With HSE06 on r²SCAN geometries, we obtain for a Ga atom (bonded to 4 O; 2.42 Å from the defect) at interstitial H (charge -1; as a hydroxyl; nearest metals Zn at 2.1 Å, Ga at 2.4 Å, In at 2.5 Å, Zn at 2.6 Å and Zn at 2.7 Å) in InGaZnO4 (amorphous) (remark: such values missed their lab check; a learned potential made the glass; metals trap two of the electrons, and in HSE06 such forms are almost never as stable as charge +1; includes a lasting rearrangement of the glass) a ⁷¹Ga quadrupole coupling constant (C_Q) of 12.4 MHz.